[DFT-r2SCAN] InGaZnO4 in the amorphous phase, Zn atom (bonded to 4 O; 2.56 Å from the defect) at interstitial H (charge -1; as H on metal; nearest metals Zn at 1.7 Å, In at 1.9 Å, Zn at 2.6 Å, Zn at 3.4 Å and Ga at 3.4 Å) (remark: not checked against measurements; a learned potential made the glass; usually not the lowest form at this charge; without the cell's charged background, about 0.2 eV higher per unit of positive charge; with the core hole its sign may differ): ΔEB(Zn 1s, initial state) with respect to the pristine-film Zn average = 0.06 eV, Zn 1s binding energy shift without final-state effects, relative to the same atom in the absence of the defect = -0.02 eV